Simulation summary

According to ωB97M-V//ωB97X-D3(BJ), the gas-phase dissociation SbCl2(NHMe)⁻ → SbCl(NHMe) + Cl⁻ (remark: not checked against measurements) has an energy change on dissociation at 0 K of 1.47 eV. According to ωB97M-V//ωB97X-D3(BJ), the breakup of the free negative ion TaOCl$_{2}$⁻ into TaOCl and Cl⁻ fragments (remark: not checked against measurements; a ground state's spin is unsure; spin-contaminated; lacks the spin-orbit correction) has an energy change on dissociation at 0 K of 3.63 eV.